Calculated properties

- TaCo₆Si₆ [No. 191], (10-11) surface plane, 3.6-Å-thick slab: DFT (PBEsol) surface energy γ 2.35 J m⁻²
- Hf4RuRh3 [I4/mmm], (100) surface, 6.8 Å film: DFT (PBEsol) surface energy γ 1.90 J m⁻²
- SrCaZn₂Sn₂ [No. 156], (11-20) surface plane, 7.0-Å-thick slab: DFT (PBEsol) density of states within about 0.2 eV of the Fermi energy 0.395 states/eV per atom
- MgYCuP2 [P3m1]: DFT (PBEsol) formation enthalpy -0.94 eV atom⁻¹
- Mg8La, (110) film, about 14 Å thick ({100} on the underlying cubic axes), with Cd for the outermost Mg: DFT (PBEsol) work function 3.83 eV
- Fe₂Pd₆Cu [No. 69]: PET-OMat-S (machine-learned potential) min. optical phonon freq. at Γ (imag. as negative) 105.8 1/cm
- scheelite-type YAsO₄ [No. 88]: DFT (PBEsol) mean high-frequency relative permittivity 4.080, long-wavelength index of refraction (isotropic average) 2.020, birefringence Δn (ne − no) -0.043
- Li₃SbS₄ [No. 121], P-for-Sb substitution (PSb), substitution level 1/8: HSE06 hybrid DFT substitutional energy -0.57 eV